Simulation summary

- H$_3$PO$_4$(aq), singlet, protonated at phosphoryl O ×3; ligand, in any protonation state: phosphate: ωB97M-V/SMD//B3LYP-D4 with 12 explicit outer waters avg. total IAO charge on outer H₂O 0.22 e
- [Zr(H$_2$O)$_8$]⁴⁺ in aqueous solution, square antiprismatic, singlet: ωB97M-V/SMD//B3LYP-D4 with 12 explicit outer waters avg. total IAO charge on outer H₂O 1.18 e